gaseous AlOI⁻, doublet, anion of: iodooxoaluminium
functional: ωB97X-D3(BJ)
ω<sub>harm</sub> (mode 1 of 3, numbered by increasing wavenumber): 144 cm-1
ω<sub>harm</sub> (mode 2 of 3, numbered by increasing wavenumber): 275 cm-1
ω<sub>harm</sub> (mode 3 of 3, numbered by increasing wavenumber): 996 cm-1

gas-phase dissociative ionization e⁻ + GeH3(iPr) → GeH3⁺ + iPr + 2 e⁻
functional: r2SCAN-D4//ωB97X-D3(BJ)
remark: not checked against measurements
thermochemical threshold E<sub>th</sub>(0 K): 10.88 eV